Calculated properties

compound, space group, theory, remark, lowest optical phonon at the zone centre (negative if imaginary) [cm⁻¹]
V3C, "Pnma, No. 62", PET-OMAD-S (machine-learned potential), doubtful: it relaxed to a cell whose proportions differ from the given one's by over 8%, 155.1